DFT results

DFT-PBEsol predicts that NbRuIr₂ in No. 123 has an electronic density of states near the Fermi level (within about 0.2 eV) of 0.660 states/eV per atom, an average electron speed at the Fermi level of 5.291 10⁵ m/s, an arithmetic mean of the Voigt and Reuss shear moduli of 192.3 GPa, a Young's modulus (Voigt–Reuss–Hill average) of 483.3 GPa, an elastic stiffness c11 of 494.8 GPa and an elastic stiffness c12 of 248.5 GPa. DFT-HSE06 predicts that beta-Sn in I41/amd (+2% biaxial strain in the (110) plane, other dimensions held) has an electronic density of states near the Fermi level (within about 0.2 eV) of 0.432 states/eV per atom, an average electron speed at the Fermi level of 14.04 10⁵ m/s, an elastic strain energy of 8.384 meV per atom and a mean in-plane stress σ_∥ (positive = tensile) of 2.329 GPa.